Calculated properties

formula; symmetry; system; method; remark; result
tetragonal Cd3SnS4; P4/mmm; -; HISS; -; volume 21.1 Å³/atom
orthorhombic ordered In0.25Ga0.75P0.75As0.25; Amm2; -1% uniaxial strain along [001]; DFT-PBEsol; -; volume 21.9 Å³/atom
BaLi4As2; R-3m; -; DFT (LDA); -; theoretical smallest direct gap 1.145 eV
CaGe; Cmcm; -1.5% biaxial strain in the (001) plane; MACE-MPA-0 (machine-learned potential); -; lowest optical phonon at the zone centre (negative if imaginary) 84.80 cm⁻¹
BaSrPt; I4mm; -; r2SCAN+rVV10; -; density of states within about 0.2 eV of the Fermi level 0.571 states/eV per atom
tetragonal ScCuOTe; P4/nmm; -; DFT-PBEsol; -; formation energy -1.73 eV/atom
tetragonal CdHg2BeTe4; I-4; -; DFT-HSE06; -; "theoretical smallest direct gap 1.198 eV; hole mass (harmonic mean over directions) 0.189 m_e"
trigonal ordered AlP0.5As0.5; P3m1; -; PET-OMat-S (machine-learned potential); -; volume 22.2 Å³/atom
Pb3InO; Pm-3m; -; LDA+U; -; theoretical band gap 0.00 eV
tetragonal Zr4Au; I4/mmm; -; DFT-r2SCAN; -; formation energy -0.25 eV/atom
trigonal CaMg2P2; P-3m1; -; DFT-PBEsol; -; bulk modulus 60 GPa
rhombohedral Ca2Zn3STe4; R3m; -; DFT-HSE06; -; "theoretical smallest direct gap 2.055 eV; hole mass (harmonic mean over directions) 0.393 m_e"
LiVTe2; P63/mmc; -1% biaxial strain in the (0001) plane; DFT-r2SCAN; without LO-TO splitting; highest zone-center phonon 337 cm-1
monoclinic Na2Cu2ZrSe4; C2/m; -; SCAN0; -; theoretical band gap 1.25 eV
monoclinic KBaGaO3; C2/m; -; HLE16; -; "mean electronic relative permittivity 2.662; long-wavelength refractive index (mean over directions) 1.631"
LaNbGe; P4/nmm; -; DFT-PBEsol; -; formation energy -0.59 eV/atom
rhombohedral Ca2LaAl9; R-3m; -; HSE12+SOC; -; density of states within about 0.4 eV of the Fermi level 0.352 states/eV per atom
orthorhombic Ti3Pt3PbSi2; Imm2; on the lattice of Ti3Pt3GeSi2; DFT-HSE06; -; theoretical band gap 1.60 eV
rhombohedral B2PSb; R3m; -; DFT-r2SCAN; -; "lowest optical phonon at the zone centre (negative if imaginary) 156.2 cm⁻¹; mean lattice thermal conductivity at 300 K 146.5 W/(m K); lattice thermal conductivity along the c axis at 300 K 119.9 W/(m K); mean lattice thermal conductivity at 300 K with a single isotope of each element 177.6 W/(m K)"
MgRuGe2O6; C2/m; -; PBEsol+DMFT; -; "largest lasting moment of a d shell in the paramagnet 0.000 μB; largest instantaneous moment of a d shell 0.935 μB"
monoclinic Cu2MgSnSSe3; Cm; -; DFT-PBEsol; -; lowest optical phonon at the zone centre (negative if imaginary) 54.68 cm⁻¹
Ti3Mo2WB6; C2; -; HISS; -; density of states within about 0.4 eV of the Fermi level 0.156 states/eV per atom
monoclinic ditin trioxide (Sn2O3); P2_1/c; -0.75% biaxial strain in the (001) plane; PET-OMAD-S (machine-learned potential); -; "energy relative to the unstrained cell 0.935 meV/atom; mean in-plane stress, positive in tension -1.388 GPa"
tetragonal Ga4NP2As; I-42m; +3.6% shear strain between [110] and [001]; DFT (LDA); -; "energy relative to the unstrained cell 5.709 meV/atom; shear stress 2.870 GPa"